{"compound": "In3P2As", "space_group": "Pmn21", "method": "HSE06 hybrid DFT", "unit-cell edge length a [angstrom]": 4.222, "unit cell dimension b [angstrom]": 12.68, "c lattice constant [angstrom]": 5.960, "density [g/cc]": 5.011, "average nearest-neighbor distance [angstrom]": 2.568, "smallest interatomic separation [angstrom]": 2.554}
{"compound": "Cr-Fe-Al compound CrFe2Al", "space_group": "F-43m", "method": "r2SCAN meta-GGA", "unit-cell edge length a [angstrom]": 5.870, "density [g/cc]": 6.261, "average nearest-neighbor distance [angstrom]": 2.542, "Al–neighbour distance averaged over the 8 closest atoms [angstrom]": 2.542}
{"compound": "rubidium thallium cadmium selenide RbTlCdSe2", "space_group": "C2/m", "system": "Pb_Tl center, dopant: Pb, 16.7%", "method": "r2SCAN meta-GGA", "unit-cell edge length a [angstrom]": 17.65, "unit cell dimension b [angstrom]": 4.416, "c lattice constant [angstrom]": 9.873, "average bond length at the dopant site (3 nearest neighbors) [angstrom]": 2.911, "ΔV_atom/V_atom [%]": -2.257}
{"compound": "Ga2Al3BAs6", "space_group": "Cm", "system": "Zn substituting for Al (site 3 of 3), 1 in 18", "method": "r2SCAN meta-GGA", "unit-cell edge length a [angstrom]": 20.32, "unit cell dimension b [angstrom]": 3.890, "c lattice constant [angstrom]": 6.816, "average bond length at the dopant site (4 nearest neighbors) [angstrom]": 2.461, "ΔV_atom/V_atom [%]": -0.167}